1. LiBiO₃ (R-3c): r2SCAN ΔHf -1.31 eV/atom
2. TiGeO₄ (I4₁md): LAK (remark: doubtful: it includes the strain energy of another functional's geometry) ΔHf -2.60 eV/atom